Computed values

* gas-phase dissociative ionization e⁻ + SeH(SiMe3) → SeH⁺ + SiMe3 + 2 e⁻: B2GP-PLYP-D3(BJ)//ωB97X-D3(BJ) (remark: not checked against measurements) 0 K thermochemical limit for the reaction 13.23 eV
* β-gallium oxide (No. 12), Zn on the Ga site, charge 0, spin 1/2, on the Ga site with 4 O at a mean 1.84 Å, about Cs symmetry, nucleus: O with 3 Ga at 1.84 to 1.92 Å, 2.78 Å from the atom with the most spin, mean of 2 alike: HSE06 oxygen-17 hyperfine interaction tensor eigenvalue closest to zero 1.25 MHz, principal component of A(¹⁷O) with the second-largest magnitude 1.32 MHz, ¹⁷O principal hyperfine coupling constant (largest in magnitude) -10.6 MHz, core correction A_1c to the ¹⁷O Fermi-contact hyperfine coupling 3.00 MHz
* AuAl2 (Fm-3m), Au vacancy: r2SCAN (remark: this method missed its lab check on diffusion in compounds) effective E_f of the defect in stoichiometric material at 300 °C 2.21 eV
* amorphous Al2O3 with a surface OH density of 7.2 nm⁻², surface O atom (bonded to H and 2 Al, and to In of the adsorbate; donating an H bond to O; 1.3 Å below the adsorbate-free surface's top heavy atom) beside intact adsorbed InCl3, coverage 0.90 per nm²: PBEsol ΔSCF on r²SCAN+rVV10 geometries (remark: its lab check passed, but had no case like this; one small patch, and a learned potential made the glass; the surface is metastable, as it has a lower form; a bond of the surface opens) O 1s XPS peak position on a binding-energy scale zeroed at the adsorbate-free surface's vacuum level and calibrated with one measured line 537.29 eV, oxygen 1s core-electron binding energy shift (ΔCEBE) from the same level in the substrate 1.25 eV
* electron-induced dipolar dissociation of gaseous C2HCl3 into Cl⁻ and CHClCCl⁺, parent molecule: trichloroethylene: B2GP-PLYP-D3(BJ)//ωB97X-D3(BJ) (remark: not checked against measurements) 0 K thermochemical limit for the reaction 8.87 eV
* gas-phase dissociation GeMe2(tBu) → GeMe(tBu) + CH3: ωB97M-V//ωB97X-D3(BJ) (remark: not checked against measurements) ΔE_diss(0 K) 2.09 eV
* F on O's site in amorphous InGaZnO4, at an O site originally bonded to Ga at 1.86 Å, Ga at 1.90 Å, Zn at 2.06 Å, In at 2.29 Å, Fermi level at the conduction band minimum, against ½F2 and ½O2: HSE06 (remark: a learned potential made the glass; not checked against measurements; one site in one model) formation energy in charge state +1 -0.40 eV
* gas-phase dissociative electron attachment e⁻ + InMe3(PH3) → InMe2(PH3)⁻ (as loosely held pieces) + CH3: r²SCAN-D4//ωB97X-D3(BJ) (remark: not checked against measurements) 0 K thermochemical limit for the reaction 1.43 eV
* hexagonal ZrRhGa (No. 189), r2SCAN structure: r²SCAN + Boltzmann transport with a constant mean free path (remark: this method missed its lab check; the bands' parts of the mean Hall coefficient nearly cancel, so unequal scattering could change even its sign; so anisotropic that a polycrystal's value can lie far from the mean) low-field Hall coefficient R_0 for H ∥ a at T = 295 K -1.85 ×10⁻¹⁰ m³/C, R_H (ordinary, B → 0, B ∥ c, T = 295 K, negative if electron-like) 6.36 ×10⁻¹⁰ m³/C, directional mean of the ordinary Hall coefficient for ω_cτ ≪ 1 at 295 K (R_H < 0 for electrons) 0.883 ×10⁻¹⁰ m³/C
* amorphous Al2O3 on an amorphous InGa3Zn2O8 substrate, O atom (bonded to 1 Ga at 1.89 Å, 1 Zn at 1.93 Å and 1 W at 1.97 Å; bonded to the added W; 1.9 Å into the amorphous InGa3Zn2O8 from the interface) at W on Ga's site with added H (charge +3; spin moment 1 μB; 2.7 Å into the amorphous InGa3Zn2O8 from the interface) in a stack: HSE06 (remark: one small model of the interface; includes a wider rearrangement of the stack; a lower structure may be missing) q_IAO(O) in the ground state -0.86 e
* the gas-phase reaction Mo(OEt)5 → Mo(OH)(OEt)4 + C2H4: transition-state theory on r²SCAN-D4//PBE0-D3(BJ) (remark: not checked against measurements) log10 k∞ (s⁻¹) at 200 °C -12.0, log10 k∞ (s⁻¹) at 300 °C -7.5, log10 k∞ (s⁻¹) at 400 °C -4.4
* monoclinic ordered Sc0.125Al0.875N (No. 8), Co on the Sc site, an ordered alloy: HSE06 (remark: this method missed its lab check on levels) emission FWHM at 300 K for electron capture in charge state 0 0.57 eV